Simulation summary

Formula  System  Functional  Remark  Result
fluorine-functionalized amorphous SiO₂ at a coverage of 4.1 F/nm²  reaction MoCl5 → MoCl4* + Cl* (opening one of the surface's Si-O bonds), A = 1.45 nm² per cell  rev-vdW-DF2//r2SCAN+rVV10  not checked against measurements; one patch of a glass that a learned potential made; the slab has a lower form  ΔE, separated reactants → adsorbed products -0.38 eV
OH-terminated disordered RuO₂ layer on Ru(0001) at 3.8 OH/nm², modelling native ruthenium oxide  reaction [C6H6N]* + HfCl4 → Cl* + [C6H6N]HfCl3 at a full inhibitor layer of aniline (bound by aniline + OH* → C6H6N* + H2O; 3.8 per nm²), A = 1.57 nm² per cell  rev-vdW-DF2//r2SCAN+rVV10  not checked against measurements; its electronic state is in doubt; one patch of a glass that a learned potential made  ΔE, separated reactants → separated products 0.84 eV
reaction Ru(tmm)(CO)3* → Ru(tmm)(CO)2* + CO* on Ru(10-15)  tmm: trimethylenemethane  RPBE//rev-vdW-DF2  this method puts whole depositions too far uphill  reaction energy E_rxn, non-interacting separate adsorbates -0.73 eV
amorphous Si3N4 with 4.3 NH2 and 4.3 NH per nm²  reaction [C2H3O2]* + Mo(cht)(CO)3 → [C2H3O2]Mo(cht)(CO)2* + CO (Mo(cht)(CO)3 = tricarbonyl(cycloheptatriene)molybdenum) at a full inhibitor layer of acetic acid (bound by AcOH + NH2* → C2H3O2* + NH3; 4.3 per nm²), 1.16 nm² cell  ωB97M-V//r2SCAN+rVV10  not checked against measurements; its edge-sharing tetrahedra may be unusually reactive; one patch of a glass that a learned potential made; the slab has a lower form  ΔE, separated reactants → adsorbed products 0.27 eV; ΔE, separated reactants → separated products 0.48 eV
Si(001)-(2×1):Cl surface, apart from the reacting sites  reaction BH3(g) → BH2* + H* (dissociative adsorption) at the two atoms of one dimer (bare Si and bare Si), A = 2.36 nm² per surface cell  HSE06-D3(BJ)//r2SCAN+rVV10  not checked against measurements  E_rxn (product vs. separated reactants) -2.28 eV
clean (110) facet of W  reaction Hf(MeCp)2Me(OMe) → Hf(MeCp)2(OMe)* + Me* (Hf(MeCp)2Me(OMe) = methoxo(methyl)bis(methylcyclopentadienyl)hafnium) at a full inhibitor layer of acetylacetone (enol) (bound by Hacac → C5H7O2* + ½ H2; 2.7 per nm²), A = 1.48 nm² per cell  optB88-vdW//r2SCAN+rVV10  not checked against measurements; the inhibitors move aside, over an unknown barrier  ΔE, separated reactants → adsorbed products 0.76 eV
non-crystalline SiOCN with 11 atom % H (represented by Si₄₀O₄₀N₁₈C₁₀H₁₄)  reaction Si-N + H2 → Si-H + H-N of one molecule with one Si-N bond, a single 1.71 Å bond taken as typical, Si under attack has 1 Si–O and 3 Si–N bonds, leaving N bridges 3 Si with angles of 117° and 135° to the attacked bond  r2SCAN on r2SCAN+rVV10 geometries  the same calculation in r2SCAN+rVV10 missed its lab check on reaction energies; the glass is a bond-switching model; the attacked bond doesn't fully break  reaction energy relative to the gas-phase molecule and the pristine glass (negative = exothermic) 2.16 eV
reaction cod* + O* → cyclo[CH2CH2CHCHCH2CHCHCH]* + OH* on Rh(111)  cod: 1,5-cyclooctadiene  RPBE//rev-vdW-DF2  not checked against measurements  reaction energy E_rxn, non-interacting separate adsorbates -0.16 eV